DFT results

Task: estimate the r2SCAN meta-GGA result for a (1 1 4)-oriented Al4Au4Ba3 surface (Immm).
Answer: surface energy 0.69 J/m2

Task: estimate the Boltzmann equation in r2SCAN result for SnSrTeO6 (P312).
Answer: share of the lattice thermal conductivity that is tunnelling between modes at 300 K by the Boltzmann equation in r2SCAN 1.59 %, ratio of the best direction's lattice thermal conductivity to the worst's at 300 K by the Boltzmann equation in r2SCAN 2.28, lattice thermal conductivity in its worst direction at 300 K by the Boltzmann equation in r2SCAN 4.36 W/(m K), mean width of the phonons, as a share of their frequency, at 300 K by the Boltzmann equation in r2SCAN 1.05 % and mean lattice thermal conductivity in r2SCAN at 300 K 8.1 W/(m K)

Q: What does r2SCAN meta-GGA give for RuTe2 (P-31m)?
A: The bulk modulus is 107 GPa.

Q: What does HSE06 with spin-orbit coupling where it matters, over all directions give for GaZnPS (R3m)?
A: The mean electron effective mass is 0.39 m_e.

Q: What does G0W0@r2SCAN give for InBi4S7 (Cm)?
A: The lifetime of electrons at 2 eV by G0W0 is 3.6 fs, the inelastic mean free path of electrons at 2 eV by G0W0 is 0.9 nm, the inelastic mean free path of electrons at 5 eV by G0W0 is 0.8 nm, the lifetime of holes at 2 eV by G0W0 is 16.7 fs and the inelastic mean free path of holes at 2 eV by G0W0 is 2.9 nm.

Task: estimate the Boltzmann equation in the hybrid HSE06 result for Hf7TiO16 (P1).
Answer: share of the lattice thermal conductivity that is tunnelling between modes at 300 K by the Boltzmann equation in HSE06 18.30 %, ratio of the lattice thermal conductivity in HSE06 at 300 K in the best direction to that in the worst 1.4, lattice thermal conductivity in HSE06 at 300 K in the worst direction 2.98 W/(m K), mean width of the phonons, as a share of their frequency, in HSE06 at 300 K 2.5 % and mean lattice thermal conductivity at 300 K by the Boltzmann equation in HSE06 3.51 W/(m K)

Q: What does HSE06 hybrid DFT give for YSi8O (R-3m) (temperature: 300)?
A: The lattice thermal conductivity in its best direction at 300 K by the Boltzmann equation in HSE06 is 39.58 W/(m K), the mean lattice thermal conductivity with one isotope of each element at 300 K by the Boltzmann equation in HSE06 is 32.10 W/(m K), the share of the heat-carrying phonons' scattering that is by four-phonon collisions at 300 K by the Boltzmann equation in HSE06 is 5.1 %, the free path beyond which half of the heat is carried at 300 K by the Boltzmann equation in HSE06 is 68.5 nm, the lattice thermal conductivity along a at 300 K by the Boltzmann equation in HSE06 is 39.58 W/(m K) and the lattice thermal conductivity along b at 300 K by the Boltzmann equation in HSE06 is 39.58 W/(m K).

Task: estimate the r2SCAN meta-GGA result for GaInTi4ZrC3 (R3m).
Answer: net magnetic moment 0.00 μB/atom

Task: estimate the r2SCAN meta-GGA result for Bi2PtNiTiCa (I212121).
Answer: shear modulus 46 GPa and Young's modulus 118 GPa

Task: estimate the DD-r2SCANH with spin-orbit coupling result for TeS2 (R-3m).
Answer: computed band gap 0.66 eV

Q: What does HSE06 hybrid DFT give for NbLi5O5 (C2/m)?
A: The lattice thermal conductivity along a at 300 K by the Boltzmann equation in HSE06 is 2.30 W/(m K), the lattice thermal conductivity along b at 300 K by the Boltzmann equation in HSE06 is 5.41 W/(m K), the lattice thermal conductivity along c at 300 K by the Boltzmann equation in HSE06 is 2.50 W/(m K), the free path beyond which half of the heat is carried at 300 K by the Boltzmann equation in HSE06 is 5.7 nm, the mean lattice thermal conductivity with one isotope of each element at 300 K by the Boltzmann equation in HSE06 is 3.43 W/(m K) and the share of the heat-carrying phonons' scattering that is by four-phonon collisions at 300 K by the Boltzmann equation in HSE06 is 19.7 %.

Task: estimate the r2SCAN+U result for NiGe2O5 (R3).
Answer: formation energy -1.69 eV/atom

Q: What does DFT (PBEsol) give for LiB (Pmma)?
A: The density is 1.04 g/cm³, the energy above competing phases is 252 meV/atom and the states at Fermi level is 0.14 per eV per atom.

Q: What does r2SCAN meta-GGA give for IrRh3RuV (Amm2)?
A: The formation energy is -0.27 eV/atom.

Task: estimate the r2SCAN+U result for Ti5K2O11 (C2/m).
Answer: formation energy -3.12 eV/atom

Q: What does r2SCAN+rVV10 give for CdIn2GeN4 (I-4)?
A: The formation energy is -0.12 eV/atom.

Q: What does r2SCAN, from the optical spectrum give for rhombohedral NiF3 (R-3c)?
A: The plasma energy of the free electrons is 2.54 eV.

Task: estimate the DFT (PBEsol) result for a (1 1 1)-oriented In8GeO8 surface (Fm-3m).
Answer: work function 4.24 eV

Q: What does r2SCAN meta-GGA give for Cd3Li2Cl8 (C2/m)?
A: The formation energy is -1.58 eV/atom.

Task: estimate the r2SCAN meta-GGA result for Ti2C (R-3m).
Answer: density 4.52 g/cm³, energy above competing phases 20 meV/atom, cohesive energy 6.39 eV/atom and states at Fermi level 0.67 per eV per atom

Q: What does r2SCAN+rVV10 give for ScHf3Zr2CuTe2 (Amm2)?
A: The volume is 20.9 Å³/atom.

Q: What does r2SCAN meta-GGA give for delafossite AgLuO2?
A: The net magnetic moment is 0.00 μB/atom.

Q: What does r2SCAN+U give for Mn3Ag4O8 (R-3m)?
A: The density is 6.68 g/cm³ and the energy above competing phases is 51 meV/atom.

Task: estimate the r2SCAN meta-GGA result for Al2CaCO2 (P-3m1) (temperature: 300).
Answer: lattice thermal conductivity along c at 300 K by the Boltzmann equation in r2SCAN 25.56 W/(m K)

Task: estimate the HSE06 hybrid DFT result for tetragonal BiOCl (P4/nmm).
Answer: computed band gap 3.58 eV
When BiOCl (P4/nmm) is measured, the band gap is 3.19 eV.

Task: estimate the r2SCAN meta-GGA result for a (0 4 1)-oriented W2TaB surface (Cmcm).
Answer: work function 4.58 eV

Task: estimate the r2SCAN meta-GGA result for Cd3Cu9GeSb3Se13 (R3).
Answer: formation energy -0.31 eV/atom

Task: estimate the r2SCAN meta-GGA result for SnCd3Na2O6 (Fddd).
Answer: net magnetic moment 0.00 μB/atom

Task: estimate the r2SCAN+rVV10 result for Tl2SnS3 (Pnma).
Answer: formation energy -0.47 eV/atom

Task: estimate the r2SCAN meta-GGA result for WMn2P12 (C2/c).
Answer: electronic permittivity 19.77, lowest optical vibration 144 cm⁻¹, highest vibration at Γ, with the longitudinal shift 533 cm⁻¹, mean Born charge of Mn -6.69 e and largest principal refractive index 4.49

Task: estimate the r2SCAN meta-GGA result for the (530) surface of WOI4 (I4/m).
Answer: work function 5.68 eV

Task: estimate the r2SCAN meta-GGA result for Mg3GeN (Pm-3m).
Answer: ratio of the second-greatest to the greatest of the three principal plasma energies 1, share of sunlight that a flat surface absorbs 49 %, transmittance of daylight through a film 10 nm thick 77 %, plasmonic quality −ε1/ε2 at 800 nm 1.52, reflectance at 800 nm 70 % and contrast of the reflectance between polarisations at 800 nm 0 points